Calculated properties

SCAN gives Ti2SiGe (Pmc2_1) (1 + 1 superlattice) (remark: doubtful: it includes the strain energy of another functional's geometry) a heat of formation of -0.71 eV/atom.